Computed values

Q: What does r²SCAN+rVV10 with HSE06 band edges give for silicon(111) with a SrTiN2(001) overlayer, coincidence cell 3?
A: The valence band offset ΔEv (positive if lower in the substrate) is -0.351 eV and the conduction band offset ΔEc (positive if lower in the substrate) is 0.451 eV.

Q: What does r²SCAN+rVV10 with HSE06 band edges give for gallium fluoride (01-12) with a hafnium oxide (010) (Pbca) overlayer?
A: The valence band offset ΔEv (positive if lower in the substrate) is 2.56 eV and the conduction band offset ΔEc (positive if lower in the substrate) is 0.810 eV.

Q: What does r²SCAN+rVV10 give for a film of hexagonal lanthanum(0001) on cubic cadmium sulfide (110)?
A: The shortest distance across the interface is 2.73 angstrom and the interfacial dipole is -1.19 eV.

Task: estimate the r²SCAN+rVV10 result for Immm V3B4(001) on Fm-3m CaF2(110).
Answer: shortest distance across the interface 2.01 angstrom and interfacial dipole 2.76 eV